First-principles data

According to r2SCAN + T-matrix and Boltzmann transport, an yttrium dopant on an aluminum site (YAl) in aluminum nitride (AlN) (defect charge q = 0, n_def = 1 × 10^20 cm^-3, orientation-averaged) (remark: this method missed its lab check) has a reduction of the lattice thermal conductivity at 300 K of 61 % and an added thermal resistivity at 300 K of 4.6 m K/kW. At the RPBE//rev-vdW-DF2 level, the reaction Ta(NH3)I3* → Ta(NH2)I3* + H* on N-terminated ε-TaN(10-11) (remark: further bonds break past the saddle) shows an activation barrier from the adsorbed reactant of 0.69 eV. According to RPBE//rev-vdW-DF2, the reaction NH2NH* → NH2N* + H* on Mo(111) has an activation barrier from the adsorbed reactant of 1.25 eV. At the rev-vdW-DF2 level, Zn2 cluster on H-terminated Si(111) (one H per top Si atom) (lowest-energy isomer identified, without surface reaction) (remark: the same calculation in r2SCAN+rVV10 missed its lab check) shows a binding energy per atom against isolated adatoms (positive if bound) of 0.03 eV, an energy to detach one atom as an isolated adatom of 0.06 eV, an energy per atom relative to the bulk metal of 0.97 eV and a binding energy per atom against free atoms (positive if bound) of 0.13 eV. At the ωB97M-V//ωB97X-D3(BJ) level, gaseous ZrCp(NMe2) (name: (cyclopentadienyl)(dimethylamido)zirconium) shows a Zr 4d share of the orbital emptied by vertical ionization of 52 %, a Zr 5s share of the orbital emptied by vertical ionization of 41 % and a root-mean-square radius of the orbital emptied by vertical ionization of 1.9 Å. At the HSE06 (partly with r2SCAN force constants) + T-matrix and Boltzmann transport level, interstitial copper (Cuᵢ) in gallium nitride (GaN) (charge +1, defect conc. 1E20 cm-3, w/o free-carrier scattering) (remark: the same calculation in r2SCAN missed its lab check on dopants that give free carriers; the defect's scattering is probably a little low) shows a lattice thermal conductivity at 300 K (perpendicular to c) of 114 W/(m K) and a lattice thermal conductivity at 300 K (along c) of 108 W/(m K). At the rev-vdW-DF2 level, cleavage of fluorine from surface-bound SiFN(CH₃)₂, with SiN(CH₃)₂ and F both staying adsorbed, on NiSi₂(111) terminated by silicon shows a Si-F distance in the transition state (breaking bond) of 1.95 Å, a magnitude of the transition state's imaginary frequency (rigid slab) of 219 cm-1, a net Bader charge on the adsorbate in the transition state of -0.36 e and a zero-point correction to the forward barrier of -0.06 eV. According to HSE06 hybrid DFT, vacant O site near the boundary between Al₂O₃ and Al₀.₂₅Ga₀.₇₅N(0001) (1.7 Å deep in a-Al₂O₃ on N-face Al₀.₂₅Ga₀.₇₅N (0001̄), interface 2, 3 Al neighbours) (remark: one site in one model; a metastable level; the defect moves or rebonds away from this site; this method missed its lab check) has a transition level above valence band of Al0.25Ga0.75N (+1/0) of 2.18 eV, a transition level below conduction band of Al0.25Ga0.75N (+1/0) of 1.54 eV, a transition level above valence band of amorphous Al2O3 (+1/0) of 3.07 eV and a transition level below conduction band of amorphous Al2O3 (+1/0) of 2.37 eV. According to r2SCAN+rVV10, the reaction Si-O + CH3OH → Si-OCH3 + H-O of one molecule with one Si-O bond in Si₂₇C₁₈O₄₅H₅₄ model of organosilicate glass (SiCOH) with a methyl-to-silicon ratio of 2:3 (at one 1.63 Å bond picked for a low transition state and for a low product, with the attacked Si bonded to 4 O, and the leaving O to 2 Si at an angle of 126° to the bond, in the product) (remark: the glass is a bond-switching model) has a distance from the attacked Si to the leaving O of 3.54 Å, a distance from the attacked Si to the molecule's O of 1.63 Å, a distance from the molecule's O to the transferred H of 2.09 Å and a distance from the leaving O to the transferred H of 0.97 Å. At the r2SCAN ΔSCF on r2SCAN+rVV10 geometries level, a surface Al atom (bonded to 6 Ru and Al, and to O of the adsorbate; 0.1 Å above the adsorbate-free surface's top heavy atom; one of 2 alike) beside reacted O2 (split into 2 × O (on Al and Ru)) on bare RuAl(110) (coverage 1.00 per nm²) (remark: its lab check passed, but had no case like this; its calibration, in a metal, may not carry over; other products may be lower) shows a core-level Al 2p3/2 binding energy (from the Fermi level, calibrated to one measured line) of 72.12 eV. At the optB88-vdW//r2SCAN+rVV10 level, trimethylaluminium adsorbed on a-Si₃N₄ slab terminated by NH₂ (4.3 nm⁻²) and NH (4.3 nm⁻²) (surface cell area 1.16 nm²) (remark: not checked against measurements; one patch of a glass that a learned potential made; the slab has a lower form) shows a molecular adsorption energy (negative if bound) of -1.63 eV. At the ωB97X-D3(BJ) level, gaseous TaO2I⁺ (doublet, cation of: iododioxotantalum) shows a highest Hirshfeld spin population on one O atom of 0.16 and a Hirshfeld spin population on the I atom of 0.87. According to CCSD(T)//ωB97X-D3(BJ), the gas-phase ion-pair formation e⁻ + OsF4 → OsF3⁺ + F⁻ + e⁻ (remark: not checked against measurements; a ground state's spin is unsure) has a thermochemical threshold energy at 0 K of 10.73 eV. According to binary-encounter-Bethe (BEB) theory on Hartree-Fock orbitals with an ωB97M-V threshold, gaseous InMe2Et (name: ethyldimethylindium) (remark: not checked against measurements) has an electron-impact ionization rate coefficient (Maxwellian electrons, kT = 2 eV) of 5.1e-16 m³/s, an electron-impact ionization rate coefficient (Maxwellian electrons, kT = 3 eV) of 3.6e-15 m³/s, an electron-impact ionization rate coefficient (Maxwellian electrons, kT = 5 eV) of 2.2e-14 m³/s and an electron-impact ionization rate coefficient (Maxwellian electrons, kT = 10 eV) of 1.1e-13 m³/s. According to harmonic transition-state theory on rev-vdW-DF2, SiH₂(CH₃)₂* dissociation to SiH(CH₃)₂* + H* at the (0001) surface of ruthenium (remark: this method missed its lab check on barriers; it probably has a faster way to split; no saddle was found on the path; a reactant or product has no intact minimum) has a log10 of the backward rate constant in s⁻¹ (300 °C, per site at unit coverages) of 12.6. According to ωB97M(2)//PBE0-D3(BJ), the gas-phase reaction SiClI3 → SiClI + I2 (remark: not checked against measurements) has a reaction enthalpy at 298 K of 282.6 kJ/mol.